DFT results

Formula  Case  Theory  Remark  Result
Ru(PF₃)₅/O₂ thermal ALD process for Ru on Ru(0001)  doses: 10 Pa for 2 s then 100 Pa for 10 s, with 5 s purges  a mean-field microkinetic model on rev-vdW-DF2 (worse than guessing on published processes)  this model missed its lab check; no growth of Ru, with solid RuO2 favoured; that may be false, as this functional puts deposition too far uphill  net Ru growth per cycle (100 °C) 0.00 atoms/nm²; net Ru growth per cycle (200 °C) 0.00 atoms/nm²; net Ru growth per cycle (300 °C) 0.010 atoms/nm²; net Ru growth per cycle (400 °C) 0.024 atoms/nm²
thermal ALD of RuSi on Ru/Si-terminated CsCl-type RuSi(110) from Ru(acac)3, then SiH4, then H2  doses: 10 Pa for 2 s then 100 Pa for 10 s then 100 Pa for 10 s, with 5 s purges, acac: acetylacetonate  a mean-field microkinetic model on optB88-vdW//rev-vdW-DF2 (worse than guessing on published processes)  this model missed its lab check; the model has no sink for the precursor's carbon, so any that stays limits growth; saturation is unsure, as dense layers rebuild the surface; no growth of RuSi, with solid SiO2 favoured; that may be false, as this functional puts deposition too far uphill; not yet steady  net Ru growth per cycle (100 °C) 0.00 atoms/nm²; net Si growth per cycle (100 °C) 0.00 atoms/nm²